First-principles data

Crystal  Space group  Case  Functional  Remark  Total spin magnetic moment of the cell [Bohr magnetons]  Largest local spin magnetic moment μ$_{spin}$ [Bohr magnetons]
HfVSi$_{2}$O$_{7}$  C2, no. 5  neutral He interstitial defect, 33-site supercell  DFT-PBEsol  -  9  2.280
Ba$_{2}$FeNbO$_{6}$  Fm$\bar{3}$m, no. 225  Nb-site Ta, on 1 of 4 sublattice sites  DFT-r2SCAN  not the ground state  20  4.123
Ba$_{2}$SrV$_{2}$O$_{8}$  R$\bar{3}$m, no. 166  neutral vacant vanadium site, 26-site supercell  TASK  doubtful: the cell's symmetry or starting geometry may have kept it from a lower structure  1  0.233
K$_{2}$MnHgCl$_{6}$  P$\bar{1}$, no. 2  Cl-site I (site 2 of 3), on 1 of 18 sublattice sites  TASK  not the ground state  15  4.603